Simulation summary

Formula	Case	Method	Remark	Result
α-quartz SiO2(0001) with 9.7 Q2 silanols (OH groups) per nm²	etch step (*O)2SiF(OH) + H2O(g) → (*O)SiF(OH)2 + *OH (H2O breaking the Si-O back bond), 1.44 nm² supercell	HSE06-D3(BJ)//r2SCAN+rVV10	not checked against measurements	initial-state adsorption energy E_ads (negative values indicate binding) -0.52 eV; energy of reaction, separated reactants to product 0.01 eV; energy of reaction at the most stable site found, referenced to the separated reactants -0.08 eV
otherwise H-covered Si(110)	reaction Si3H8(g) → Si2H5* + SiH3* (dissociative adsorption) at two bonded surface atoms (bare Si and bare Si), 1.25 nm² cell	HSE06-D3(BJ)//r2SCAN+rVV10	not checked against measurements	binding energy before reaction (negative if bound) -0.84 eV; product energy referenced to the separated reactants -2.81 eV
fully strained Si0.5Ge0.5(001)-(2×1) on the Si lattice, Cl-covered, in-plane strain −2.0%	reaction H(g) + Cl* → HCl(g) (abstraction by a radical) at a surface Si atom, 2.36 nm² supercell	RPBE//r2SCAN+rVV10	not checked against measurements; one random arrangement of the alloy	binding energy before reaction (negative if bound) 0.06 eV; overall reaction energy, from separated reactants to separated products -0.72 eV; pre-desorption reaction energy, from separated reactants to adsorbed products -0.72 eV; product desorption energy -0.01 eV